crystal, space group, case, theory, remark, result, observed
matlockite PbFCl, -, -1.5% biaxial strain in the (001) plane, WC, -, electron effective mass 0.46 electron masses, -
B2 ScPt, No. 221, -, DFT (LDA), -, elastic constant C44 60.52 GPa; Poisson's ratio (Hill average) 0.372; longitudinal speed of sound in a polycrystal 4.338 km/s; transverse speed of sound in a polycrystal 1.957 km/s; elastic Debye temperature 256.4 K, "Debye temperature = 227 K (CsCl type, calorimetric, extrapolated to 0 K)"
Chevrel-phase Mo₆TlS₈, -, -, GFN1-xTB (tight binding), -, theoretical band gap 0.00 eV, "band gap = 0 eV (Mo6PbS8 type, a metal, no gap)"
In₂Ga₂SSe₃, -, "two-dimensional crystal, +2.4% biaxial strain in its plane", HSE06@PBE, -, theoretical smallest direct gap 1.994 eV, -
GaAlSe₃, No. 8, -, WC, doubtful: it includes the strain energy of another functional's geometry, formation energy -0.63 eV per atom, -
W₄SSe₆Te, No. 8, -0.75% biaxial strain in the (100) plane, GFN1-xTB (tight binding), -, volume 18.4 Å³ per atom, -
RuSi₂, No. 225, -, DFT (r2SCAN), -, volume 14.9 Å³ per atom, -
Li4SrSe2Br2, P4/mmm, +0.75% uniaxial strain along [110], DFT-PBE, -, theoretical band gap 2.71 eV, -